{"compound": "BiO2", "space_group": "C2/c", "method": "DFT (r2SCAN)", "magnetic moment [μB per atom]": 0.00}
{"compound": "Ag3PS4", "space_group": "Pmn2_1", "method": "hybrid DFT (HSE06)", "magnetic moment [μB per atom]": 0.00}